{"formula": "BaTiSn2O6", "sg": "#99", "xc": "OFR2", "remark": "doubtful: it relaxed to a cell whose proportions differ from the given one's by over 8%", "CBM effective mass [mₑ]": 0.32}
{"formula": "Mg2C", "sg": "#225", "case": "(001) in-plane biaxial strain of -1.5%", "xc": "r2SCAN", "CBM effective mass [mₑ]": 0.27}
{"formula": "ordered CsRbTe0.5Se0.5", "sg": "#39", "xc": "r2SCAN", "CBM effective mass [mₑ]": 0.33}
{"formula": "CIn4Cl6O", "sg": "#160", "case": "at p = 1 GPa", "xc": "r2SCAN+D3(BJ)", "remark": "doubtful", "CBM effective mass [mₑ]": 0.54}